DFT results

compound  space group  case  method  calculated band gap [eV]
ordered Ta$_{0.5}$Nb$_{0.5}$N  P-6  +2% uniaxial strain along [0001]  PBE+rVV10L  0.00